First-principles data

| Compound | Space group | Theory | Hole mass (harmonic mean over directions) [m_e] |
|---|---|---|---|
| hafnium diselenide (HfSe2) | P42/nmc, no. 137 | r2SCAN+rVV10 | 0.310 |